First-principles data

r2SCAN predicts that hydrogen interstitial (H_i) in a-In-Sn-Zn-O with In:Sn:Zn = 3:1:2 (average over samples) (remark: a learned potential made the glass; the activation energy is too high, to judge by measurements on In-Ga-Zn oxides) has a long-range migration barrier from the deepest site (charge +1) of 1.16 eV.